DFT results

(101) surface of α-cristobalite SiO2 with 4.9 Q³ silanols/nm², band of the O-H stretch of hydrogen-bonded OH bonded to Si (one mode per cell) at the reacting site after the step Hf-O-H* + SiMe3(NMe2) → Hf-O-SiMe3* + HNMe2 (earlier: HfCl4 binds at O-H and loses Cl as HCl, then H2O replaces the grafted group's Cl with OH, releasing HCl (three times)), cell area 1.6 nm² by r²SCAN+rVV10 (remark: the product may have lower forms) -> mean length of the stretching bonds 0.979 Å, Cartesian force constant between the bond's two atoms (along the bond) 41.2 eV/Å², hydrogen-bond length from H to O 1.83 Å
homogeneous gas-phase protolytic reaction between RhH(CO)4 and PH3 producing Rh(PH2)(CO)4 and H2 by ωB97X-D3(BJ) -> reaction entropy at 298 K and 1 bar -23.5 J/(mol K), zero-point contribution to the reaction enthalpy -9.7 kJ/mol
cubic Y2O3 in Ia-3, Ge on Y's site next to N on O's site, charge +1, C1 symmetry, local vibrational mode: the highest of 4 by RPBE at r²SCAN's lattice (remark: its lab check passed, but had no case like this) -> harmonic wavenumber 646 cm-1
amorphous multicomponent oxide with In, Ga and Zn cations in a mole ratio of 4:1:1, In atom (bonded to 5 O; 3.97 Å from the defect) at an O vacancy (charge 0; the missing O was bonded to 3 In and 2 Zn; nearest metals In at 1.5 Å, In at 2.3 Å, In at 2.4 Å, Zn at 2.4 Å and Zn at 2.5 Å) by DFT-r2SCAN (remark: not checked against measurements; a learned potential made the glass; with the core hole its sign may differ) -> initial-state In 1s binding-energy shift (relative to its element's mean in the defect-free film) 0.23 eV, initial-state In 1s binding-energy shift (relative to the same atom without the defect) 0.15 eV